Computed values

Formula  Space group  Theory  B$_{0}$ [GPa]  experimental value
Mn$_{7}$B$_{3}$  P6$_{3}$mc  r2SCAN meta-GGA  107  -
NaCl-type lithium bromide  -  r2SCAN+rVV10  30  bulk modulus = 23.8 GPa (rocksalt, 293 K)
NiAl$_{2}$(P$_{2}$S$_{6}$)S$_{2}$  C2/m  r2SCAN+rVV10  32  -
MgMoO4  F-43m  r2SCAN meta-GGA  57  -
BaFeO$_{2}$  P3$_{1}$21  r2SCAN+U  86  -
CdBeSe2  I-42d  r2SCAN+rVV10  66  -
CaV$_{5}$O$_{7}$  P2$_{1}$  r2SCAN+U  181  -
Ag$_{3}$Ge$_{5}$P$_{6}$  I$\bar{4}$3m  r2SCAN meta-GGA  73  -